Computed values

Formula; Symmetry; Method; Bulk modulus B_0 [GPa]
TiMnIr6; #187; GGA-PBEsol; 299
TiPdS2; #187; r²SCAN; 97
SnH3BCl5NSi; #11; MACE-MPA-0+D3(BJ) (machine-learned potential); 9
Cs2TcFCl5; #107; GGA-PBEsol; 11